Calculated properties

As measured, NiSi (Pnma) has a formation enthalpy of -20.6 kcal/mol (298 K). At the MACE-MPA-0 (machine-learned potential) level, B20 NiSi shows an enthalpy of formation of -0.46 eV per atom.
At the PBEsol+D3 level, Sb_{Ga}[0] (site 3 of 4) in monoclinic ordered Ga0.8Al0.2Sb in #8 (30-atom cell) shows a calculated energy gap between occupied and unoccupied states of 0.000 eV.
At the DFT-r2SCAN level, orthorhombic Nb2W3 in #69 shows a DOS near E_F (about ±0.4 eV) of 0.523 states/eV per atom.
Experimentally, LiF (Fm-3m) has an ionisation energy of 12 eV (photoemission threshold, Eg + Ea). According to PBE+D3(BJ), the (1 1 0) facet of griceite (LiF) (10.1 Å film) has a valence band maximum below the vacuum level of 7.14 eV.